Calculated properties

We ran HLE16 on a Cu_W center in scheelite strontium tungstate [I4₁/a] (1 in 8) and found that its M_tot per cell is 4.998 Bohr magnetons and its maximum spin magnetic moment on a single atom is 0.956 Bohr magnetons. We ran r²SCAN+rVV10 on V substituting for Te in Sc2MnTeO8 [Cmmm] (1 in 4) (remark: doubtful) and found that its M_tot per cell is 11.07 Bohr magnetons. When Ga substituting for Cd (site 2 of 2) in AcCd2BiO6 [R3] (1 in 6) is calculated with r²SCAN+D3(BJ) (remark: doubtful: the moment doesn't fit the electron count, so bands are partly filled on this k-mesh), the M_tot per cell is 0.875 Bohr magnetons and the maximum spin magnetic moment on a single atom is 0.180 Bohr magnetons. When a Sn_P center in chalcopyrite magnesium germanium phosphide (1 in 16) is calculated with r²SCAN+rVV10, the M_tot per cell is 1 Bohr magnetons and the maximum spin magnetic moment on a single atom is 0.416 Bohr magnetons. When a Mn_Rh center in RhYF₆ [R3̄] (1 in 4) is calculated with r²SCAN, the M_tot per cell is 4 Bohr magnetons and the maximum spin magnetic moment on a single atom is 3.431 Bohr magnetons. We ran PBEsol+SOC on a Re_Ni center in 2H-barium nickelate [P6₃/mmc] (1 in 6) and found that its M_tot per cell is 2.997 Bohr magnetons, its maximum spin magnetic moment on a single atom is 0.911 Bohr magnetons and its largest absolute orbital contribution to an atom's magnetic moment is 0.051 Bohr magnetons. We ran rVV10 on a Ge_Fe center in naquite (iron monosilicide) (1 in 16) and found that its M_tot per cell is 1.998 Bohr magnetons and its maximum spin magnetic moment on a single atom is 0.421 Bohr magnetons. We ran PBEsol on a Rh_Sr center in strontium orthostannate [P4₂/ncm] (1 in 8) and found that its M_tot per cell is 1 Bohr magnetons and its maximum spin magnetic moment on a single atom is 0.666 Bohr magnetons.